Calculated properties

C15 Mo₂Zr was studied in r²SCAN (remark: not checked against measurements), where its Zr-s fraction of the projected DOS at the Fermi energy equals 1 %, its Zr p-orbital share of the PDOS at E_F equals 2 %, its Zr-d fraction of the projected DOS at the Fermi energy equals 30 %, its Mo-s fraction of the projected DOS at the Fermi energy equals 8 %, its Mo p-orbital share of the PDOS at E_F equals 6 % and its Mo-d fraction of the projected DOS at the Fermi energy equals 54 %.
TiSi2 in Fddd (C54 structure, axes b < a < c, in uniaxial strain normal to (100), lateral lattice held) was studied in r²SCAN, where its P-wave modulus M at small strain equals 328 GPa.
Within HSE06 on r²SCAN+rVV10 geometries, a free-standing (110) film of 7 cation layers cut from polar orthorhombic (Pca21) HfO2 (polar axis c, bare) (remark: this method missed its lab check; the k-mesh can miss a band edge) is found to have an ionization energy from the bulk VBM at the surface with the higher vacuum level of 7.05 eV and a bulk-referenced ionization potential on the side with the lower vacuum level of 6.93 eV.
Within r²SCAN, an O atom (bonded to 2 In and 1 Ga; 3.13 Å from the defect) at an O vacancy holding two H (charge +2; as one H on metal and a hydroxyl; the missing O was bonded to 2 In and 2 Zn; nearest metals In at 1.9 Å, In at 2.1 Å, Zn at 2.4 Å, Zn at 3.1 Å and Ga at 3.6 Å) in amorphous InGaZnO4 of low density (5.53 g/cm³) (remark: such values missed their lab check; a learned potential made the glass) is found to have a ¹⁷O quadrupole coupling constant (C_Q) of 5.32 MHz and an EFG asymmetry parameter η of 0.40.
Al replacing Si complexed with the H interstitial in 4H-SiC (4H polytype, charge -1, spin 1/2, on the quasi-cubic site of Si, about Cs symmetry, nucleus: Si with 4 C at 1.85 to 1.90 Å, 3.89 Å from the atom with the most spin, mean of 2 alike) was studied in r²SCAN on HSE06 geometries (remark: this charge is never the stable one; the isotropic part lacks core polarization), where its isotropic HFCC of ²⁹Si equals -44.2 MHz and its anisotropic ²⁹Si hyperfine constant b (A∥ = a + 2b) equals -4.64 MHz.
interstitial H at the metastable form of the coincidence interface of NiAl(110) with N-terminated wurtzite AlN(000-1) (one solute atom per 0.93 nm², matched at 8:11 surface cells, rotated by 12.4°, AlN strained by 3.7% and -2.7%) was studied in r²SCAN (remark: not checked against measurements; an idealized interface, with no sites tried inside the AlN; the clean interface may be only metastable), where its interstitial segregation energy from bulk NiAl at the lowest-energy segregation site (negative if exothermic) equals -0.79 eV.
An O atom (bonded to 3 In at 2.08 to 2.16 Å) in In₂O₃ with an amorphous structure (defect-free, quenched sample 1) was studied in r²SCAN (remark: such values missed their lab check; a learned potential made the glass), where its ¹⁷O quadrupole coupling constant (C_Q) equals 3.91 MHz and its EFG asymmetry parameter η equals 0.19.
Within RPBE//rev-vdW-DF2, CH₃CO_ads on ruthenium (10-11) (remark: the same calculation in rev-vdW-DF2 missed its lab check) is found to have a formation energy (gas-phase references: CH₄, H₂O, H₂) of 2.01 eV.
gas-phase protolytic ligand exchange between WF₆ and CH₃CH(CH₃)OH forming W(CH₃CH(CH₃)O)F₅ and HF was studied in ωB97X-D3(BJ), where its S(products) − S(reactants) at 298 K and 1 bar equals -9.3 J/(mol K) and its zero-point energy correction to the reaction enthalpy equals -6.1 kJ/mol.
Within HISS, a Ge dangling bond (backed by two Ge and one O) near the interface of SiO2 on Ge(001) (0.6 Å into the Ge from interface 1) (remark: one site in one model; a metastable level in HSE06; the same calculation in HSE06 failed its lab check on Si and SiC) is found to have an E_t − E_v (+1/0), Ge of 0.27 eV and an E_t − E_v (0/-1), Ge of 0.31 eV.
An O atom (bonded to 3 In and 1 Zn at 2.05 to 2.16 Å) in amorphous mixed oxide of indium, gallium and zinc in the atomic proportions 1:1:4 (defect-free, quenched sample 4) was studied in r²SCAN with semicore states (remark: such values missed their lab check; a learned potential made the glass), where its ¹⁷O quadrupole coupling constant (C_Q) equals 2.36 MHz.
A Hf atom (in C13H17HfO; bonded to O and 10 C, and to O of the surface) of the adsorbed product of the step O-H* + Hf(MeCp)2Me(OMe) → O-Hf(MeCp)2(OMe)* + CH4 on silanol-terminated SiO₂ (α-cristobalite, (101) face) with 4.9 single ≡Si–OH sites per nm² (coverage 0.61 per nm²) was studied in r²SCAN ΔSCF on r²SCAN+rVV10 geometries (remark: not checked against measurements; the product may have lower forms; less sure for a transition metal in a compound), where its core-level Hf 4f7/2 binding-energy shift (relative to Hf bonded to O and 11 C in gaseous Hf(MeCp)2Me(OMe)) equals 1.04 eV, its initial-state part of the Hf 4f7/2 shift (relative to Hf bonded to O and 11 C in gaseous Hf(MeCp)2Me(OMe)) equals 1.57 eV and its final-state (screening) part of the Hf 4f7/2 shift (relative to Hf bonded to O and 11 C in gaseous Hf(MeCp)2Me(OMe)) equals -0.53 eV.
Within r²SCAN, a Ga atom (bonded to 4 O; 3.50 Å from the defect) at an O vacancy holding one H (charge +1; as H on metal; the missing O was bonded to 3 In and 1 Ga; nearest metals Ga at 2.0 Å, In at 2.3 Å, In at 2.4 Å, In at 2.5 Å and In at 2.9 Å) in amorphous mixed oxide of indium, gallium and zinc in the atomic proportions 3:1:1 (remark: not checked against measurements; a learned potential made the glass; without the cell's charged background, about 0.2 eV higher per unit of positive charge; with the core hole its sign may differ) is found to have an initial-state Ga 1s core-level binding energy shift relative to the Ga average in the defect-free film of 0.66 eV and an initial-state chemical shift of the Ga 1s XPS binding energy from the same atom's defect-free value of 0.14 eV.
Within r²SCAN+rVV10, the band of the N-C stretch of CH3 bonded to N (mixed with the C-C stretch of CH3 bonded to C; the 2nd highest in wavenumber of 3 such; one mode per cell) at the reacting site after the step N-H* + Hf(NEtMe)4 → N-Hf(NEtMe)3* + HNEtMe on β-Si3N4(0001) with 6.0 NH2 and 6.0 NH per nm² (1.5 nm² cell) (remark: such values missed their lab check in r2SCAN+rVV10; the product may have lower forms) is found to have a harmonic normal-mode frequency of 1044 1/cm.
One Kr atom in a-SiN:H with 20 at.% H (Si₄₄N₆₂H₂₆ model) (at one cell's lowest site, centred 2.78 Å from the nearest atom of the undisturbed glass, closest contact Kr to H 2.79 Å, at rest) was studied in r²SCAN+rVV10 (remark: the glass is a bond-switching model), where its highest harmonic vibrational wavenumber of the guest in the rigid glass equals 50 1/cm, its 2nd highest harmonic frequency of the guest (host atoms fixed) equals 30 1/cm and its harmonic vibrational frequency of the guest's 3rd highest mode with the glass atoms frozen equals 20 1/cm.
Within r²SCAN-D4//ωB97X-D3(BJ), the product-side complex in the gas-phase protolytic ligand exchange InF₃ + HI → InF₂I + HF (singlet) (remark: not checked against measurements) is found to have a ΔH_298 with respect to the isolated reactants of -155.3 kJ/mol.